Simulation summary

When the band of the symmetric Mo-F stretch of F bonded to three Mo (one mode per cell) at the reacting site before the step F* + SiMe3* → SiMe3F (earlier: SiMe3F dissociates at its bond to F) on pristine Mo(110) slab (supercell cross-section 1.1 nm²) is calculated with rev-vdW-DF2 (remark: such values missed their lab check in r2SCAN+rVV10), the wave number (harmonic) is 386 1/cm.

We ran DFT-PBEsol on the band of the symmetric C-H stretch of CH3 bonded to Al (2 modes per cell) at the reacting site after the step O-SiMe3* + AlMe3 → O-AlMe2* + SiMe4 (earlier: SiMe3(NMe2) binds at O-H and loses NMe2 as HNMe2) on hydroxylated α-Al2O3(0001), with 15.3 bridging OH per nm² (1.4 nm² cell) (remark: such values missed their lab check in r2SCAN+rVV10; the product may have lower forms) and found that its harmonic vibrational frequency (intensity-weighted average) is 2918 1/cm.

When the band of the rock of NH2 bonded to Si (2 modes per cell) at the reacting site before the step N-HfCl(NH2)2* + NH3 → N-Hf(NH2)3* + HCl (earlier: HfCl4 binds at N-H and loses Cl as HCl, then NH3 replaces the grafted group's Cl with NH2, releasing HCl (twice)) on β-Si3N4(0001) with surface densities of 6.0 nm⁻² for NH2 and 6.0 nm⁻² for NH (supercell cross-section 1.5 nm²) is calculated with DFT-PBEsol (remark: such values missed their lab check in r2SCAN+rVV10), the harmonic vibrational frequency (intensity-weighted average) is 898 1/cm.

When the band of the bend of OH bonded to three La (the highest in wavenumber of 4 such; one mode per cell) at the reacting site before the step O-H* + HfCl4 → O-HfCl3* + HCl on hydroxylated hexagonal La2O3(0001), with 10.0 OH per nm² (1.2 nm² cell) is calculated with rev-vdW-DF2 (remark: such values missed their lab check in r2SCAN+rVV10; one of several forms of this termination), the wave number (harmonic) is 737 1/cm.

When the band of the antisymmetric Ga-N stretch of N bonded to three Ga and Hf (mixed with the symmetric Hf-N stretch of N bonded to three Ga and Hf; the highest in wavenumber of 3 such; one mode per cell) at the reacting site after the step HfCl4 → HfCl3* + Cl* on bare GaN(10-10) (1.0 nm² cell) is calculated with r2SCAN+rVV10 (remark: the product may have lower forms), the wave number (harmonic) is 711 1/cm.

When the band of the Si-O stretch of OH bonded to Si (the higher in wavenumber of 2 such; one mode per cell) at the reacting site after the step O-Hf(C5H5)2Cl* + H2O → O-Hf(C5H5)2(OH)* + HCl (earlier: HfCp2Cl2 binds at O-H and loses Cl as HCl) on hydroxylated α-cristobalite SiO2(101) (single silanols, 4.9 OH/nm²) (supercell cross-section 1.6 nm²) is calculated with DFT-PBEsol (remark: such values missed their lab check in r2SCAN+rVV10; another conformer than in r2SCAN+rVV10; the product may have lower forms), the wave number (harmonic) is 980 1/cm.

We ran DFT-PBEsol on the band of the symmetric N-H stretch of weakly hydrogen-bonded NH2 bonded to Al (2 modes per cell) at the reacting site before the step N-H* + N-Hf(NH2)3* → (N)2Hf(NH2)2* + NH3 (earlier: HfCl4 binds at N-H and loses Cl as HCl, then NH3 replaces the grafted group's Cl with NH2, releasing HCl (three times)) on AlN(10-10), with one NH2 on each top Al and one H on each top N (0.9 nm² cell) (remark: another conformer than in r2SCAN+rVV10) and found that its harmonic vibrational frequency (intensity-weighted average) is 3309 1/cm.

We ran RPBE at r2SCAN's lattice on a silicon-on-hafnium antisite defect complexed with a substitutional boron impurity at the silicon site in HfSiO4 in No. 141 (charge -2, Cs symmetry, local vibrational mode: the 2nd highest of 3, mostly of atoms other than the defect's B, in a phonon gap) (remark: its lab check passed, but had no case like this) and found that its wave number within the harmonic approximation is 787 1/cm.

We ran RPBE at r2SCAN's lattice on Si on Hf's site next to a vacancy of Hf in HfZrO4 in Pc (polar orthorhombic phase, Hf and Zr in alternate (001) planes, charge -4, C1 symmetry, local vibrational mode: the 2nd highest of 3, mainly a stretch of O-Si) (remark: its lab check passed, but had no case like this) and found that its wave number within the harmonic approximation is 849 1/cm.

When the hydrogen interstitial complexed with a substitutional phosphorus impurity at the tellurium site in cubic ZnTe (charge 0, C3v symmetry, local vibrational mode: the 2nd highest of 7 found about its light atoms, a bend or wag of H across its bond to P, 2-fold degenerate) is calculated with RPBE at r2SCAN's lattice (remark: the defect has a further local mode, which wasn't calculated), the harmonic vibrational frequency (64-site supercell, single k-point) is 463 1/cm.

When the band of the Se-H stretch of weakly hydrogen-bonded SeH bonded to Si (one mode per cell) at the reacting site after the step H2Se(g) → SeH* + H* (at the two atoms of one dimer (bare Si and bare Si)) on Si (001) (2×1 phase, Cl-capped elsewhere) (supercell cross-section 2.4 nm²) is calculated with DFT-PBEsol (remark: the product may have lower forms), the wave number (harmonic) is 2265 1/cm.

We ran rev-vdW-DF2 on the band of the antisymmetric Mo-O stretch of O bonded to Mo and W (mixed with the W-O stretch of O bonded to Mo and W; one mode per cell) at the reacting site after the step MoO2Cl2 → MoO2Cl* + Cl* on bare monoclinic WO3(001) (1.1 nm² cell) (remark: such values missed their lab check in r2SCAN+rVV10; the product may have lower forms; less sure, as it couples to atoms that were held) and found that its wave number (harmonic) is 769 1/cm.